Computed values

We ran r²SCAN molecular dynamics on the recoil ejection of In from the surface of bare bixbyite In2O3(111) (17.47 eV recoil of an In lying 0.87 Å below the topmost atom (5 In-O bonds to the surface) at 25° to the outward normal, random open azimuth, 1.78 nm² supercell, 0 K, one trajectory) and found that its kinetic energy of the In along the normal (at 11.42 fs) is 13.33 eV, its kinetic energy of the In along the normal (at 22.16 fs) is 11.88 eV, its kinetic energy of the In along the normal (at 33.76 fs) is 10.39 eV, its kinetic energy of the In along the normal (at 46.1 fs) is 9.19 eV, its kinetic energy of the In along the normal (at 59.28 fs) is 7.63 eV and its kinetic energy of the In along the normal (at 73.63 fs) is 6.27 eV.